Calculated properties

formula & case & method & remark & Cr 3d AO contribution to the excess-electron MO (optimized anion) [%] & C 2p AO contribution to the excess-electron MO (optimized anion) [%] & O 2p AO contribution to the excess-electron MO (optimized anion) [%] & √⟨r²⟩ of the excess-electron orbital at the anion's equilibrium structure [Å] \\
\hline
gaseous CrCp(CO)(NO) & name: carbonyl(cyclopentadienyl)(nitrosyl)chromium & ωB97M-V//ωB97X-D3(BJ) & spin-contaminated & 53 & 29 & 16 & 1.6 \\